Computed values

[GGA-PBE] ordered MnS₀.₅Te₀.₅ (P2₁/m), uniaxial [001] strain of -1.6%: longest Mn–neighbour distance in the first coordination sphere = 2.874 Å, mean transverse normal strain = 0.418 %
[GGA-PBEsol] MnZnS2 (Cm), +1.5% biaxial strain in the (001) plane: longest Mn–neighbour distance in the first coordination sphere = 2.375 Å, ε_zz (z normal to the (001) plane) = -1.248 %
[r²SCAN] Cs₂MnTe₂ (Ibam), uniaxial [010] strain of -4.5%: longest Mn–neighbour distance in the first coordination sphere = 2.777 Å, mean transverse normal strain = 1.136 %
[GGA-PBE] WMn (Cmmm): longest Mn–neighbour distance in the first coordination sphere = 3.138 Å
[GGA-PBEsol] MnFeNi₂ (Imm2), +0.5% isotropic strain within the (100) plane: longest Mn–neighbour distance in the first coordination sphere = 2.510 Å, ε_zz (z normal to the (100) plane) = -0.480 %
[GGA-PBEsol] MnFe₂ (C2/m), -0.8% isotropic strain within the (010) plane: longest Mn–neighbour distance in the first coordination sphere = 2.457 Å, ε_zz (z normal to the (010) plane) = 0.796 %
[GGA-PBEsol] Mn₃Fe₃Ga₂ (Amm2), +1.5% isotropic strain within the (010) plane: longest Mn–neighbour distance in the first coordination sphere = 2.690 Å, ε_zz (z normal to the (010) plane) = -1.213 %
[LDA] SrHfMn2Ga10 (Pmmm): longest Mn–neighbour distance in the first coordination sphere = 2.460 Å